GGA-PBE run on MoRu2Al in Fm-3m, on the lattice of NbRu2Al finished: mean distance to the nearest neighbour = 2.677 Å, mean distance from the Mo site to its 8 nearest neighbours = 2.677 Å
r2SCAN meta-GGA run on PbSnTe2 in Pmma, +1% biaxial strain in the (001) plane, other dimensions held finished: mean distance to the nearest neighbour = 3.250 Å, shortest distance from Sn to its first shell of neighbours = 3.226 Å, longest distance from Sn to its first shell of neighbours = 3.252 Å
GGA-PBE run on NiCo4Si10 in R-3m, (10-10) in-plane biaxial strain of -4.5%, no out-of-plane cell relaxation finished: mean distance to the nearest neighbour = 2.228 Å, shortest distance from Si to its first shell of neighbours = 2.202 Å, longest distance from Si to its first shell of neighbours = 2.658 Å
GGA-PBE run on LaAsSe3 in P21/m, on the lattice of LaAsS3 finished: mean distance to the nearest neighbour = 2.510 Å, mean distance from the Se site to its first shell of neighbours = 2.382 Å